At the r²SCAN disordered spins level, Zn2VO4 (Imma) (transition: Néel) shows a molecular-field Néel point from a spin-disorder calculation of 88 K.